Within transition-state theory on optB88-vdW//r²SCAN+rVV10 (no better than guessing on published processes), the initial uptake of bis(tert-butylimido)bis(dimethylamido)molybdenum after the inhibitor aniline (100 Pa; a full layer wherever it stays) on bare Mo(110) versus amorphous SiO2 with 4.1 OH per nm² (precursor at 10 Pa) (remark: r2SCAN+rVV10 missed its lab check on sticking probabilities; first steps on ideal surfaces, not a film's selectivity; one patch of a glass that a learned potential made; the slab has a lower form; this approach missed its lab check on selectivity; uptake on Mo(110) is rough; uptake on SiO2 may be too high) is found to have a log10 of the uptake rate ratio of Mo(110) to SiO2 at 150 °C of -17.0, a log10 of the uptake rate ratio of Mo(110) to SiO2 at 250 °C of -15.7 and a log10 of the uptake rate ratio of Mo(110) to SiO2 at 350 °C of -14.8.